Simulation summary

Calculations on Sc₂SbO [Pmmn, No. 59] with the Boltzmann equation for a metal (on r2SCAN's electron-phonon coupling, with PBEsol's spin-orbit correction) yield an electronic mean free path ℓ at room temperature of 5.2 nm, an electron-phonon resistivity ρe-ph at room temperature of 38.97 micro-ohm cm, a 300 K resistivity of 8-nm-wide square nanowires from r2SCAN, corrected for spin-orbit interaction where applicable of 37.6 micro-ohm cm, a Drude relaxation time at room temperature (r2SCAN, with any spin-orbit correction) of 11.1 fs, a r2SCAN electrical resistivity anisotropy ratio (max/min, including any SOC correction) of 20.64 and a lowest principal value of ρe-ph at room temperature from r2SCAN with any correction for spin-orbit interaction of 25.12 micro-ohm cm.
Calculations on Ba2ZnO3 [C2/c] with G0W0@r2SCAN yield an offset of the lowest direct bandgap above the fundamental bandgap in one-shot GW before excitonic corrections of 0.00 eV.
Calculations on SrPdTeO6 [P-31c] with HSE06 yield a calculated lowest direct bandgap of 3.58 eV.
With r2SCAN+rVV10, harmonic, we obtain for Ag₂CdGeTe₂Se₂ [C2, No. 5] a softest optical mode frequency at the Γ point (r2SCAN, negative for an unstable mode) of 25 1/cm, an ω_max(Γ) (r2SCAN, no LO-TO splitting) of 260 1/cm, an ω_min at cell-doubling q-points (r2SCAN, negative if imaginary) of 11 1/cm, a r²SCAN maximum phonon frequency ω_max of 269 1/cm, a first moment of the normalized r2SCAN phonon density of states of 117 1/cm and a high-to-low edge ratio of the lowest-lying vibrational band gap at the r2SCAN level (1 if no gap opens) of 1.22.
Calculations on benitoite-type BaSi₄O₉ with r2SCAN yield a splitting between the lowest and next conduction bands at the conduction band minimum of 0.99 eV, a minimum energy spacing between the highest and second-highest valence bands near the band edge of 0.11 eV, an effective hole mass mh* along the direction of smallest mass of 1.19 m_e, a hole effective mass in the heaviest direction of 6.05 m_e, a splitting between the spin-up and spin-down valence band maxima of 0.00 eV and a VB1–VB2 splitting at the VBM of 0.20 eV.
With r2SCAN, we obtain for CaAg₂SnS₄ [P-42m, No. 111] an elastic shear modulus of 11 GPa and a Young's modulus E of 30 GPa.
Calculations on RuAs12O20 [I23] with G0W0@r2SCAN yield a G0W0 onset of fast impact ionisation for electrons of 5.29 eV, a calculated G0W0 band gap used for the impact ionization rates of 2.20 eV, a fast impact ionisation onset E_onset for holes (G₀W₀) of 6.1 eV and an electron lifetime τ(Ec + 15 eV) from G_0W_0 of 0.74 fs.
With r2SCAN, we obtain for the Hf₂NiGa₃ (12-32) surface [R-3m, No. 166] a work function of 4.02 eV.
Calculations on Er9Fe10Ge10 [Immm] with r2SCAN yield an E_f of -0.57 eV/atom.
With r2SCAN, we obtain for Pt₁₂Si₅ [I4/m, No. 87] a hyperbolic bandwidth of 0.00 eV, a chroma √(a*² + b*²) of 5, a color coordinate L* of 78, a colour coordinate a* of 0.00, a colour coordinate b* of 5 and a lowest plasma energy Ep over electric-field directions of 2.95 eV.
Calculations on the Hg₄SeS₃ (120) surface [Pmn2₁, No. 31] with r2SCAN+rVV10 (remark: perhaps lowered by a distortion) yield a γ_surf of 0.28 J m⁻².
With r2SCAN, we obtain for Sc₃CoSi₂ [Pnma, No. 62] (remark: the magnetic order is undecided) a largest local moment of 0.81 μB, a μ0M of 0.02 T, an absolute DOS spin polarization at EF of 16 % and a lowest energy among non-FM spin configurations, referenced to FM of 0.0 meV per magnetic atom.
Calculations on HfV₂O₆ [P4₂/mnm, No. 136] with HSE06 yield a V/N of 10.6 Å³ per atom.
Calculations on alpha-Ta5Si3 [I4/mcm] with the bands' velocities (r2SCAN, with PBEsol's spin-orbit correction) yield an unscreened plasma frequency (r2SCAN, spin-orbit corrected where applicable) of 3.61 eV.
With r2SCAN, we obtain for Ca2HgCdSe4 [I-42m] a calculated energy band gap of 1.56 eV.
Calculations on BaZr(BO3)2 [R-3c] with MPB, on r2SCAN with the gap of HSE06 yield a smallest distance between the centers of two waveguides for 633 nm light of 1529 nm.
Calculations on Sc₄In₂O [I4/mmm, No. 139] with r2SCAN yield a bulk modulus B0 of 83 GPa.
With r2SCAN+rVV10 with independent particles and HSE06's gap, where absorption reaches 1 per μm, we obtain for Ag2HgSiTe4 [I-42m] a photon energy at α = 1 × 10⁴ cm⁻¹ of 0.72 eV.
Calculations on Fe₄CoSi [P4/mmm, No. 123] (transition: Néel) with r2SCAN linear response, Monte Carlo yield an AFM transition temperature T_N from linear-response Jij of 1789 K.
With r2SCAN, we obtain for the TaMoN (001) surface [P4/nmm, No. 129] a work function of 2.68 eV.
Calculations on Pr4Co2Sn5 [C2/m] with r2SCAN yield a density ρ of 7.48 g/cm³, an energy relative to competing phases of 56 meV atom⁻¹ and a DOS at the Fermi level of 0.45 per eV per atom.
With r2SCAN+rVV10, we obtain for Ba₃OTe [Pm-3m, No. 221] an E_f of -1.81 eV/atom.
With r2SCAN, we obtain for LaBS₃ [Pna2₁, No. 33] a magnetic moment per atom of 0.00 μB per atom.
With r2SCAN, we obtain for Sr₂Ga₂O₅ [Pbam, No. 55] a magnetic moment per atom of 0.00 μB per atom.
Calculations on GaSi2Sb [I-42d] (temperature: 300) with Boltzmann equation in PBEsol yield a mean κL at room temperature (BTE, PBEsol) of 42.92 W/mK, a phonon thermal conductivity κph in the direction where it is lowest, from the Boltzmann equation with the PBEsol functional at room temperature of 39.58 W/mK, a ratio of highest to lowest directional lattice thermal conductivity at room temperature from the Boltzmann transport equation with PBEsol of 1.13, a PBEsol-BTE average phonon linewidth normalized by frequency at room temperature of 0.30 % and a coherence fraction κC/κL at room temperature (PBEsol, BTE) of 0.38 %.
Calculations on BaNiO₃ [P6₃cm, No. 185] with HSEsol yield an E_f of -1.85 eV/atom.
With strained cells' stresses (r2SCAN), we obtain for Ga₂SbP [I-42d, No. 122] (temperature: 300, bands: hse06, carriers: electrons, doping: 19) a P-wave modulus M as provided to AMSET of 128 GPa.
With r2SCAN0, we obtain for La2SiO5 [P21/c] (remark: without LO-TO splitting) a highest-frequency Γ mode without LO–TO splitting of 1027 1/cm.
Calculations on Nb₃Te₄ [P6₃/m, No. 176] with r2SCAN yield a magnetic moment per atom of 0.00 μB per atom.
Calculations on Ca₃SnTe₄ [P4/mmm, No. 123] with HSE06 yield a magnetic moment per atom of 0.00 μB per atom.
Calculations on wurtzite-derived ZnTiN₂ with DD-r2SCANH with spin-orbit coupling yield a minimum direct energy gap less the fundamental gap with the dielectric-dependent hybrid DD-r²SCANH of 0.41 eV.
Calculations on CaPd₆Sn₄ [P-6m2, No. 187] with r2SCAN+rVV10 yield an elastic shear modulus of 23 GPa and a Young's modulus E of 65 GPa.